formula, system, functional, remark, out-of-plane IR intensity per cell [km/mol]
Q³ α-cristobalite SiO2(101) surface (4.9 SiOH nm⁻²), "band of the bend of OH bonded to In (mixed with the torsion of OH bonded to Si; the lower in wavenumber of 2 such; one mode per cell) at the reacting site after the step In-O-H* + HfCl4 → In-O-HfCl3* + HCl (earlier: InMe3 binds at O-H and loses Me as CH4, then H2O replaces the grafted group's Me with OH, releasing CH4 (twice)), in-plane cell area of 1.6 nm²", rev-vdW-DF2, not checked against measurements; the product may have lower forms, 0.0